Formula & System & Theory & Remark & Result \\
\hline
the aqueous cleavage of the Ti-N bond of Ti(OH)3-NHTi(OH)3 (a cluster model of the oxidised surface of a nitride of Ti) by H3PO4 & 3 further explicit waters, etchant at 1 mol/L, a path on which the metal first binds the new group & PBE0-D3(BJ)/SMD//B3LYP-D4 & this method missed its lab check; includes the metal's uptake of water; the metal may hold too few waters; forms with a further bridge, which can be much lower, were left out & free energy of the pre-reaction complex with respect to the isolated reactants at 25 °C -44.9 kJ/mol; ΔG_TS1 relative to the sum of the isolated reactants (Ti–O bond making, T = 25 °C) -19.4 kJ/mol; Gibbs free energy change from the separated reactants to the bond-intact intermediate bearing a new non-water ligand on the metal center at 25 °C -66.2 kJ/mol; ΔG of the product complex vs. separated reactants (25 °C) -117.6 kJ/mol \\
In–P bond oxidation in In(OH)2(H2O)-PH2 (InP cluster model) by aqueous H2O2 & 2 additional explicit water molecules, 1 M etchant, stepwise oxidation & LC-ωPBE-D3(BJ)/SMD//B3LYP-D4 & this method missed its lab check; includes the metal's uptake of water; the metal may hold too few waters & free energy of the pre-reaction complex with respect to the isolated reactants at 25 °C -9.6 kJ/mol; Gibbs energy of the first transition state relative to the separated reactants (P-O forms, O-O breaks and H transfer, 25 °C) 130.3 kJ/mol; relative Gibbs free energy of INT1 vs. separated reactants (bond intact, oxidant split, no new non-water group on the metal, 25 °C) -328.5 kJ/mol; Gibbs energy of the second intermediate relative to the separated reactants (with the bond whole and a new group other than water on the metal after the oxidant has split, 25 °C) -338.6 kJ/mol; Gibbs free energy of TS3 (2 H transfers) relative to the separated reactants at 25 °C -314.7 kJ/mol; Gibbs energy of the third intermediate relative to the separated reactants (with the bond whole and a new group other than water on the metal after the oxidant has split, 25 °C) -335.9 kJ/mol \\
H3PO4-assisted hydrolysis of the Ge–Ge bond in the germanium cluster model GeH(OH)2-GeH3 in aqueous solution & reactants plus 3 explicit H2O, etchant conc. 1 M, direct non-adduct route & r2SCAN-D4/SMD//B3LYP-D4 & this method missed its lab check & free energy of the pre-reaction complex with respect to the isolated reactants at 25 °C 5.7 kJ/mol; G_TS1 − ΣG(isolated reactants) at 25 °C (forming Ge–O and breaking Ge–Ge with H transfer) 141.3 kJ/mol; ΔG(INT) relative to isolated reactants (bond cleaved, new group on central atom, T = 25 °C) 131.7 kJ/mol; Gibbs free energy change from the isolated reactants to the second transition state (involving 2 H transfers) at 25 °C 127.9 kJ/mol; ΔG of the product complex vs. separated reactants (25 °C) 10.7 kJ/mol \\
silicon nitride wet-etch step in which H2O cleaves the Si-N bond of the model cluster Si(OH)3-NHSiH3 in aqueous solution & in neat water with 4 additional explicit waters, associative route & ωB97M-V/SMD//B3LYP-D4 & this method missed its lab check & free energy of the pre-reaction complex with respect to the isolated reactants at 25 °C 14.0 kJ/mol; ΔG_TS1 relative to the sum of the isolated reactants (Si–O bond making, T = 25 °C) 77.6 kJ/mol; free-energy difference at 25 °C (first intermediate, an adduct, minus separated reactants) 76.0 kJ/mol; Gibbs energy ΔG of the 2nd intermediate (addition complex) relative to the infinitely separated reactants at 25 °C 87.9 kJ/mol; Gibbs free energy change for forming the third intermediate (adduct) from the isolated reactants at 25 °C 26.9 kJ/mol; ΔG(isolated reactants → Si–N cleavage TS4) at 25 °C 28.6 kJ/mol \\
the aqueous oxidation of the Si-Si bond of SiH2(OH)-SiH3 (a cluster model of silicon) by peracetic acid with HF & 3 further explicit waters, etchant at 1 mol/L, its parts already together, multistep oxidation & r2SCAN-D4/SMD//B3LYP-D4 & this method missed its lab check & free energy of the pre-reaction complex with respect to the isolated reactants at 25 °C 16.3 kJ/mol; Gibbs energy of activation for TS1 measured from the separated reactants (Si-O formation and H transfer, 25 °C) 55.9 kJ/mol; ΔG of the adduct intermediate with respect to the separate reactants at 25 °C 53.1 kJ/mol; Gibbs free energy of TS2 (Si–O bond formation, Si–Si and O–O bond cleavage, 3 H transfers) relative to the separated reactants at 25 °C 44.3 kJ/mol; ΔG of the product complex vs. separated reactants (25 °C) -511.1 kJ/mol \\
wet-etch step in which aqueous NH2O⁻ cleaves SiF3-H at the Si-H bond & microsolvated by 3 extra waters, 1 mol/L etchant, associative route & ωB97M-V/SMD//B3LYP-D4 & this method missed its lab check & free energy of the pre-reaction complex with respect to the isolated reactants at 25 °C 35.2 kJ/mol; free-energy difference at 25 °C (first intermediate, an adduct, minus separated reactants) -73.4 kJ/mol; Gibbs energy at 25 °C of the second transition state, where the silicon–oxygen bond forms, referenced to infinitely separated reactants -53.9 kJ/mol; Gibbs energy ΔG of the 2nd intermediate (addition complex) relative to the infinitely separated reactants at 25 °C -54.0 kJ/mol; Gibbs free energy of TS3 (H transfer) relative to the separated reactants at 25 °C -51.8 kJ/mol; Gibbs free energy change for forming the third intermediate (adduct) from the isolated reactants at 25 °C -70.7 kJ/mol \\
hydrolytic cleavage of the Si-C linkage of SiF3-CH2F by H3O⁺(aq) (cluster model, low-k film as deposited or plasma-treated) & microsolvated by 3 extra waters, 1 mol/L etchant, associative route & r2SCAN-D4/SMD//B3LYP-D4 & this method missed its lab check; probably too high, as the hydronium must stay beside the bond & free energy of the pre-reaction complex with respect to the isolated reactants at 25 °C 33.5 kJ/mol; free-energy difference at 25 °C (first intermediate, an adduct, minus separated reactants) 39.5 kJ/mol; Gibbs free energy change from the isolated reactants to the second transition state (involving 2 H transfers) at 25 °C 42.1 kJ/mol; Gibbs energy ΔG of the 2nd intermediate (addition complex) relative to the infinitely separated reactants at 25 °C 43.6 kJ/mol; Gibbs energy of the third transition state relative to the separated reactants (Si-O forms, Si-C breaks and H transfer, 25 °C) 147.5 kJ/mol; ΔG of the product complex vs. separated reactants (25 °C) -73.7 kJ/mol \\
the aqueous cleavage of the Si-O bond of Si(OH)3-OSO2OH (a cluster model of SiO2 in sulfuric acid) by HO2⁻ (keeping its O-O bond) & 3 further explicit waters, etchant at 1 mol/L, associative path & ωB97M-V/C-PCM//B3LYP-D4 & this method missed its lab check & free energy of the pre-reaction complex with respect to the isolated reactants at 25 °C -134.5 kJ/mol; ΔG_TS1 relative to the sum of the isolated reactants (Si–O bond making, T = 25 °C) -95.3 kJ/mol; free-energy difference at 25 °C (first intermediate, an adduct, minus separated reactants) -98.2 kJ/mol; Gibbs free energy change from the isolated reactants to the second transition state (involving 2 H transfers) at 25 °C -88.6 kJ/mol; Gibbs energy ΔG of the 2nd intermediate (addition complex) relative to the infinitely separated reactants at 25 °C -87.6 kJ/mol; G(TS3, Si-O breaking) − ΣG(isolated reactants) at 25 °C -76.4 kJ/mol \\
Zn–S bond oxidation in Zn(OH)(H2O)2-SH (ZnS cluster model) by aqueous Br2 & 3 additional explicit water molecules, 1 M etchant, stepwise oxidation & r2SCAN-D4/SMD//B3LYP-D4 & this method missed its lab check; includes the metal's uptake of water; the metal may hold too few waters & free energy of the pre-reaction complex with respect to the isolated reactants at 25 °C -2.9 kJ/mol; ΔG_TS1 relative to the sum of the isolated reactants (S–Br bond making, T = 25 °C) 4.3 kJ/mol; free energy of the first intermediate with respect to the isolated reactants, bond intact and no new non-aqua group on the metal, 25 °C -66.9 kJ/mol; Gibbs energy of the second intermediate relative to the separated reactants, with the bond intact and no new group other than water on the metal after the oxidant has split, 25 °C -140.6 kJ/mol; Gibbs energy of the third intermediate relative to the separated reactants (with the bond whole and a new group other than water on the metal after the oxidant has split, 25 °C) -162.2 kJ/mol; ΔG(isolated reactants → Zn–S cleavage TS4) at 25 °C -111.2 kJ/mol \\
Si-Si bond cleavage in SiH(SiH3)2-SiH3 (a cluster model of silicon) by HF2⁻ in aqueous solution & microsolvated by 2 extra waters, 1 mol/L etchant, associative route & ωB97M-V/C-PCM//B3LYP-D4 & this method missed its lab check & free energy of the pre-reaction complex with respect to the isolated reactants at 25 °C 35.3 kJ/mol; ΔG_TS1 relative to the sum of the isolated reactants (Si–F bond making, T = 25 °C) 73.2 kJ/mol; free-energy difference at 25 °C (first intermediate, an adduct, minus separated reactants) 65.1 kJ/mol; free energy of the second transition state (Si–Si bond breaking) with respect to the isolated reactants at 25 °C 105.4 kJ/mol; Gibbs energy of the 2nd intermediate with respect to the infinitely separated reactants at 25 °C (bond ruptured, new group attached to the centre) 103.7 kJ/mol; Gibbs free energy of TS3 (H transfer) relative to the separated reactants at 25 °C 108.6 kJ/mol \\
water attack on cluster-modeled Al2O3 (AlCl2(H2O)-OAl(OH)2(H2O)) with Al-O bond rupture in aqueous solution & pure-water hydrolysis, 3 explicit water molecules added & ωB97M-V/C-PCM//B3LYP-D4 & this method missed its lab check; includes the metal's uptake of water; the metal may hold too few waters; forms with a further bridge, which can be much lower, were left out & free energy of the pre-reaction complex with respect to the isolated reactants at 25 °C -65.6 kJ/mol; G(TS) − ΣG(isolated reactants) for Al–O bond cleavage at 25 °C -10.0 kJ/mol; ΔG of the product complex vs. separated reactants (25 °C) -46.1 kJ/mol \\
rupture of the Si–N bond of Si(OH)F2-NHSiH3 (a molecular model of silicon nitride) by the HF2⁻ anion together with the NH4⁺ cation in water & 3 additional explicit water molecules, 1 M preassociated etchant, associative pathway & PBE0-D3(BJ)/SMD//B3LYP-D4 & this method missed its lab check & free energy of the pre-reaction complex with respect to the isolated reactants at 25 °C 7.4 kJ/mol; ΔG_TS1 relative to the sum of the isolated reactants (Si–F bond making, T = 25 °C) 33.7 kJ/mol; free-energy difference at 25 °C (first intermediate, an adduct, minus separated reactants) 4.7 kJ/mol; Gibbs free energy change from the isolated reactants to the second transition state (involving 2 H transfers) at 25 °C 14.3 kJ/mol; Gibbs energy ΔG of the 2nd intermediate (addition complex) relative to the infinitely separated reactants at 25 °C -4.7 kJ/mol; TS3 free energy referenced to the free reactants (Si-O bond making, 25 °C) 24.2 kJ/mol \\
water attack on cluster-modeled Ta2O5 (TaO(OH)2-OTaO(OH)2) with Ta-O bond rupture in aqueous solution & pure-water hydrolysis, 3 explicit water molecules added & LC-ωPBE-D3(BJ)/SMD//B3LYP-D4 & this method missed its lab check; includes the metal's uptake of water; the metal may hold too few waters; forms with a further bridge, which can be much lower, were left out & free energy of the pre-reaction complex with respect to the isolated reactants at 25 °C -96.6 kJ/mol; free-energy level of the transition state relative to the separated reactants, Ta-O bond scission with H transfer, 25 °C -40.5 kJ/mol \\
breaking of the germanium–germanium bond in Ge(GeH3)2(OH)-GeH3 (a molecular model of germanium) by the HF2⁻ anion with the NH4⁺ cation in water & 3 additional explicit water molecules, 1 M preassociated etchant, direct pathway without adduct formation & PBE0-D3(BJ)/SMD//B3LYP-D4 & this method missed its lab check & free energy of the pre-reaction complex with respect to the isolated reactants at 25 °C 13.0 kJ/mol; G_TS1 − ΣG(isolated reactants) at 25 °C (forming Ge–F and breaking Ge–Ge with H transfer) 130.2 kJ/mol; ΔG(INT) relative to isolated reactants (bond cleaved, new group on central atom, T = 25 °C) 117.6 kJ/mol; Gibbs free energy change from the isolated reactants to the second transition state (involving 2 H transfers) at 25 °C 127.3 kJ/mol; ΔG of the product complex vs. separated reactants (25 °C) 28.6 kJ/mol \\
cleavage of the Si–O bond by HF in water for the Si(OH)3-OSi(OH)2F cluster model of SiO2 & microsolvated by 3 extra waters, 1 mol/L etchant, associative route & LC-ωPBE-D3(BJ)/SMD//B3LYP-D4 & this method missed its lab check & free energy of the pre-reaction complex with respect to the isolated reactants at 25 °C 11.7 kJ/mol; ΔG(separated reactants → TS1) for Si-F formation with 2 H transfers at 25 °C 49.5 kJ/mol; free-energy difference at 25 °C (first intermediate, an adduct, minus separated reactants) 32.7 kJ/mol; ΔG‡(TS2, H transfer) measured from the separated reactants at 25 °C 36.8 kJ/mol; Gibbs energy ΔG of the 2nd intermediate (addition complex) relative to the infinitely separated reactants at 25 °C 36.6 kJ/mol; G(TS3, Si-O breaking) − ΣG(isolated reactants) at 25 °C 41.4 kJ/mol \\
hydrolytic cleavage of the silicon–oxygen bond of the SiO2 model compound SiF3-OSi(OH)3 by H3O⁺ in aqueous acid & microsolvated by 6 extra waters, 1 mol/L etchant, associative route & ωB97M-V/C-PCM//B3LYP-D4 & this method missed its lab check; probably too high, as the hydronium must stay beside the bond & free energy of the pre-reaction complex with respect to the isolated reactants at 25 °C 26.8 kJ/mol; free-energy difference at 25 °C (first intermediate, an adduct, minus separated reactants) 41.6 kJ/mol; ΔG‡(TS2, H transfer) measured from the separated reactants at 25 °C 59.6 kJ/mol; Gibbs energy ΔG of the 2nd intermediate (addition complex) relative to the infinitely separated reactants at 25 °C 58.4 kJ/mol; G(TS3, Si-O breaking) − ΣG(isolated reactants) at 25 °C 52.9 kJ/mol; ΔG of the product complex vs. separated reactants (25 °C) 56.6 kJ/mol \\